{"formula": "decomposition of adsorbed SiBr3I to adsorbed SiBr2I and adsorbed Br on the silicon-terminated (10-11) face of hexagonal MoSi2", "xc": "rev-vdW-DF2", "remark": "the surface itself rearranges", "Si-Br separation at the saddle point for the dissociating bond [Å]": 2.56, "imaginary frequency of the transition state (magnitude, rigid slab) [1/cm]": 25, "net adsorbate charge at the transition state from Bader analysis [e]": -0.38, "change in forward activation energy on including zero-point energy [eV]": -0.03}
{"formula": "elementary step SiBr* + H* → HBr* + Si* on tetragonal WSi2(112) with Si termination", "xc": "rev-vdW-DF2", "Si-Br separation at the saddle point for the dissociating bond [Å]": 3.27, "Br-H bond length in the transition state (forming bond) [Å]": 1.73, "imaginary frequency of the transition state (magnitude, rigid slab) [1/cm]": 180, "net adsorbate charge at the transition state from Bader analysis [e]": -0.32, "change in forward activation energy on including zero-point energy [eV]": -0.13}
{"formula": "the reaction SiBrCl2* → SiCl2* + Br* on Si-terminated C54-TiSi2(111)", "xc": "rev-vdW-DF2", "Si-Br separation at the saddle point for the dissociating bond [Å]": 3.11, "imaginary frequency of the transition state (magnitude, rigid slab) [1/cm]": 28, "net adsorbate charge at the transition state from Bader analysis [e]": -0.75, "change in forward activation energy on including zero-point energy [eV]": -0.01}
{"formula": "dissociation of SiBrCl2* into SiCl2* and Br* on the Si-terminated TiSi(210) surface (lattice parameters b < c < a)", "xc": "rev-vdW-DF2", "Si-Br separation at the saddle point for the dissociating bond [Å]": 3.01, "imaginary frequency of the transition state (magnitude, rigid slab) [1/cm]": 74, "net adsorbate charge at the transition state from Bader analysis [e]": -0.86, "change in forward activation energy on including zero-point energy [eV]": -0.01}
{"formula": "SiH2Br2* → SiH2Br* + Br* on Mo(110)", "xc": "rev-vdW-DF2", "remark": "it probably has a faster way to split; further bonds break past the saddle", "Si-Br separation at the saddle point for the dissociating bond [Å]": 2.69, "imaginary frequency of the transition state (magnitude, rigid slab) [1/cm]": 64, "net adsorbate charge at the transition state from Bader analysis [e]": -0.95, "change in forward activation energy on including zero-point energy [eV]": -0.05}
{"formula": "SiH3Br(ads) → SiH3(ads) + Br(ads) on Si-terminated Mo5Si3(110)", "xc": "rev-vdW-DF2", "remark": "the barrier may be too low, as DFT didn't follow the whole path; it probably has a faster way to split", "Si-Br separation at the saddle point for the dissociating bond [Å]": 2.89, "imaginary frequency of the transition state (magnitude, rigid slab) [1/cm]": 99, "net adsorbate charge at the transition state from Bader analysis [e]": -0.38, "change in forward activation energy on including zero-point energy [eV]": 0.01}
{"formula": "SiBr3CH3(ads) → SiBr2CH3(ads) + Br(ads) on Si-terminated NbSi2(10-12)", "xc": "rev-vdW-DF2", "remark": "the surface itself rearranges", "Si-Br separation at the saddle point for the dissociating bond [Å]": 2.35, "imaginary frequency of the transition state (magnitude, rigid slab) [1/cm]": 44, "net adsorbate charge at the transition state from Bader analysis [e]": -0.10, "change in forward activation energy on including zero-point energy [eV]": -0.02}
{"formula": "SiH3Br* → SiH3* + Br* on W(110)", "xc": "rev-vdW-DF2", "remark": "it probably has a faster way to split; the saddle is mainly another motion than the bond's breaking; further bonds break past the saddle", "Si-Br separation at the saddle point for the dissociating bond [Å]": 2.44, "imaginary frequency of the transition state (magnitude, rigid slab) [1/cm]": 313, "net adsorbate charge at the transition state from Bader analysis [e]": -0.68, "change in forward activation energy on including zero-point energy [eV]": -0.04}
{"formula": "SiH2Br(ads) → SiH2(ads) + Br(ads) on Si-terminated Mo3Si(110)", "xc": "rev-vdW-DF2", "Si-Br separation at the saddle point for the dissociating bond [Å]": 2.65, "imaginary frequency of the transition state (magnitude, rigid slab) [1/cm]": 29, "net adsorbate charge at the transition state from Bader analysis [e]": -0.51, "change in forward activation energy on including zero-point energy [eV]": -0.01}